First-principles data

We ran DFT-r2SCAN on Ga substituting for Cd (site 5 of 6) in Cd6Se5Te (space group Pm) (1 in 12) and found that its substitution energy is 1.06 eV.
When the (110) surface of ZrW2MoN2 (space group P4mm) (8.5 Å film) is calculated with optPBE-vdW, the average DOS within approximately ±0.2 eV of the Fermi level is 0.689 states/eV per atom.
When Al2O3 (phase not stated) is measured, the electron affinity is 1.35 eV. When a (010) slab of monoclinic Al2O3 (space group P2_1/c) (18.0 Å film) is calculated with HSE12s, the electron affinity (EA) is 3.53 eV.
We ran DFT-PBEsol on a (11-20) slab of hexagonal VScB4 (space group P6/mmm) (7.6 Å film) and found that its work function φ is 4.64 eV.
When a (10-10) slab of hexagonal Ni3V (space group P6_3/mmc) (8.5 Å film) is calculated with r²SCAN+rVV10, the work function φ is 4.91 eV.
When BaIr2BAs (space group I4mm) is calculated with DFT-r2SCAN, the lattice parameter a is 3.994 Å, the c is 12.17 Å, the density ρ is 10.40 g/cm³, the mean nearest-neighbour (NN) spacing is 2.437 Å and the closest atom–atom distance is 2.135 Å.
When a (100) film of PtCo2Si2 (about 13 Å thick (on the ordered crystal's own axes), with Ru for the outermost Co) is calculated with HISS, the average DOS within approximately ±0.2 eV of the Fermi level is 0.411 states/eV per atom.
When AgHg2InSe4 (space group I-42m) is calculated with mBEEF, the cell volume per atom is 29.0 Å3/atom.
We ran DFT-PBEsol on a (100) slab of tetragonal Au3Mn (space group I4/mmm) (6.0 Å film) and found that its work function φ is 4.93 eV.
When rhombohedral Pt3NiPd8Co4 (space group R3m) is calculated with PET-OMat-S (machine-learned potential), the stiffness matrix element C44 is 57.75 GPa, the maximum zone-centre vibrational frequency of the computational cell is 257.4 cm⁻¹, the Poisson's ratio (Voigt–Reuss–Hill average) is 0.332, the polycrystalline P-wave velocity is 4.580 km s⁻¹, the S-wave velocity of the polycrystalline material is 2.297 km s⁻¹ and the θD^el is 317.1 K.
When an In dopant on a Si site (InSi) in A15 Nb3Si (space group Pm-3n) (1 in 16) is calculated with DFT-r2SCAN, the lattice parameter a is 5.112 Å, the average nearest-neighbor distance at the 12-coordinate dopant site is 2.953 Å and the ΔV/V (per-atom volumes) is 0.846 %.
We ran r²SCAN+SOC on neutral antisite Ti on the La sublattice (TiLa) in tetragonal Rh2Ti2La (space group I4/mmm) (25-atom cell, from the pure elements) (remark: doubtful: it includes the strain energy of another functional's geometry) and found that its formation enthalpy is 2.10 eV.
When monoclinic Mo2W3Ta2 (space group C2/m) is calculated with r²SCAN+SOC, the E_f is -0.11 eV per atom.
When an Ag dopant on a Cu site (AgCu) in orthorhombic Cu2CaO3 (space group Pmmn) (1 in 16) is calculated with DFT-r2SCAN, the lattice parameter a is 4.178 Å, the cell length b is 9.915 Å, the c is 3.572 Å, the average nearest-neighbor distance at the 4-coordinate dopant site is 2.229 Å and the ΔV/V (per-atom volumes) is 1.023 %.
When cubic Fe3Ge (space group Fm-3m) is calculated with PBEsol+DMFT, the largest local d moment surviving at long times in the paramagnet is 2.347 μB and the largest instantaneous d-shell magnetic moment is 2.605 μB.
We ran DFT (LDA) on tetragonal Zn2Au4FeMn (space group P4/mmm) and found that its average DOS within approximately ±0.4 eV of the Fermi level is 0.614 states/eV per atom, its DOS spin polarization near EF is -52.32 %, its maximum atom-resolved spin moment is 3.554 μB and its element-resolved orbital moment for the most magnetic element is -0.012 μB.